unsupported (001) nanosheet comprising 8 cationic layers of orthorhombic Pca21-HfO<sub>2</sub>, c as the polar axis, 1×2 slab, 1 O²⁻ removed from the negative side and placed on the positive side in each 52 Å² cell
functional: r²SCAN+rVV10
remark: not checked against measurements; the k-mesh can miss a band edge
E<sub>vac</sub> − E<sub>CBM</sub>(bulk) at the positive polar face: 2.66 eV
χ (bulk CBM, P⁻ surface): 2.66 eV

AlCl3 adsorbed on Ru(0001), with a quarter layer of O in hcp hollows (2×2), coverage 0.99 per nm², intact
functional: rev-vdW-DF2
remark: not checked against measurements
adsorption energy relative to ½ Al<sub>2</sub>Cl<sub>6</sub>: -1.57 eV

SiO<sub>2</sub> (amorphous, surface OH: 4.1 nm⁻²), band of the C-C stretch of CH bonded to two C (mixed with the bend of CH bonded to two C; the highest in wavenumber of 4 such; 2 modes per cell) at the reacting site after the step O-H* + SiPh(OMe)3 → O-SiPh(OMe)2* + MeOH, cell covering 1.5 square nanometres
functional: r²SCAN+rVV10
remark: such values missed their lab check in r2SCAN+rVV10; one small patch, and a learned potential made the glass; the product may have lower forms
lower end of the band's harmonic frequency range: 1601 cm-1
harmonic wavenumber of the highest mode in the band: 1625 cm-1

GaSb-I, O-for-Sb substitution
functional: DD-RSH-CAM
remark: this method missed its lab check
highest thermodynamically stable charge state: 1 e

cubic Si in Fd-3m, Fe interstitial at the interstitial-type Frank partial dislocation, Burgers vector 1/3⟨111⟩, line along ⟨110⟩, fault plane (111), core structure: 5/7 ring, with every atom fourfold, one defect per 15.4 Å of line
functional: HSE06 on r²SCAN geometries
remark: the same calculation in r2SCAN missed its lab check
defect–dislocation binding energy for q = +1, positive for attraction: 0.51 eV
defect–dislocation binding energy for q = 0, positive for attraction: 0.46 eV

amorphous InGaZnO<sub>4</sub> with 6.0 HCl nm⁻² adsorbed on the clean surface, simulation cell with a 1.16 nm² cross-section parallel to the surface
functional: r²SCAN+rVV10
remark: a rebuilt layer, which a real surface needn't reach; from a provisional projection; one patch of a glass that a learned potential made
mean Cl-Zn ICOHP (added Cl bonded to 1 Ga and 1 Zn): -1.75 eV
mean Cl-Zn bond order ICOBI (added Cl bonded to 1 Ga and 1 Zn): 0.26
mean Cl-Ga ICOHP (added Cl bonded to 1 Ga and 1 Zn): -3.61 eV
mean Cl-Ga bond order ICOBI (added Cl bonded to 1 Ga and 1 Zn): 0.44

reaction MgBr<sub>2</sub>(g) + e⁻ → MgBr⁺(g) + Br⁻(g) + e⁻
functional: r²SCAN-D4//ωB97X-D3(BJ)
remark: not checked against measurements
thermochemical reaction threshold ΔE(0 K): 8.45 eV

isolated neutral K–Ag atom pair, lowest-lying electronic state obtained
functional: scalar-relativistic r²SCAN
highest occupied orbital eigenvalue ε<sub>H</sub> at 0.6 Å: -2.82 eV
highest occupied orbital eigenvalue ε<sub>H</sub> at 0.7 Å: -3.62 eV
highest occupied orbital eigenvalue ε<sub>H</sub> at 0.8 Å: -3.74 eV
highest occupied orbital eigenvalue ε<sub>H</sub> at 0.9 Å: -3.87 eV
highest occupied orbital eigenvalue ε<sub>H</sub> at 1 Å: -3.83 eV
highest occupied orbital eigenvalue ε<sub>H</sub> at 1.1 Å: -3.69 eV